DFT results

Calculations on MoCo3Si5 (I-4m2) with r2SCAN yield an a-axis length of 3.800 Å, a unit cell dimension c of 16.33 Å, a D_calc of 5.818 g cm⁻³ and an average nearest-neighbor distance of 2.324 Å.
With r2SCAN, we obtain for TiAu4 (I4/m) (-1% biaxial strain in the (001) plane) an a-axis length of 6.468 Å, a unit cell dimension c of 4.034 Å, a D_calc of 16.44 g cm⁻³, an average nearest-neighbor distance of 2.815 Å, a shortest Au–neighbor distance in the first coordination shell of 2.805 Å and a maximum first-shell Au–neighbour separation r_max of 2.999 Å. When unstrained TiAu4 (NiMo4 type, I4/m) is measured, a = 6.459 Å.
Calculations on Co5Ga6 (Immm) (-1% axial strain in the [100] direction) with r2SCAN yield an a-axis length of 3.975 Å, a b of 5.599 Å, a unit cell dimension c of 12.05 Å, a D_calc of 8.828 g cm⁻³, an average nearest-neighbor distance of 2.427 Å and a shortest Ga–neighbor distance in the first coordination shell of 2.407 Å.
With r2SCAN, we obtain for BeAl2SiN4 (I-42m) an a-axis length of 4.221 Å, a unit cell dimension c of 8.444 Å, a D_calc of 3.247 g cm⁻³ and an average nearest-neighbor distance of 1.793 Å.